Computed values

Task: estimate the ωB97X-D3(BJ) result for gaseous Rh(NH2)(OAc)2⁺ (doublet, cation of: bis(acetato)(amido)rhodium).
Answer: zero point energy (ZPE) 3.547 eV

Q: What does r2SCAN+rVV10 give for rutile-type TiO₂ with 1 Ce substituted for Ti per 8 formula units (stress-free, space group Cm) (remark: not checked against measurements; its symmetry isn't settled)?
A: The effective coordination number of Ce is 6, the max. Ce displacement from ideal site is 0.01 Å and the max. O displacement from ideal site is 0.27 Å.

Q: What does optB88-vdW//PBE0-D3(BJ) give for the gas-phase reaction cyclo[C(CH3)(SiCl3)CHCHCHCH] → MeCp + SiCl3 (remark: not checked against measurements)?
A: The ΔH_rxn at 298 K is 266.6 kJ mol⁻¹.

Q: What does rev-vdW-DF2 give for Sr(C5Me5)2 adsorbed on bare Cu(111) (coverage 0.67 per nm², intact) (remark: the same calculation in r2SCAN+rVV10 missed its lab check)?
A: The adsorbate binding energy E_b (more negative = stronger binding) is -1.19 eV.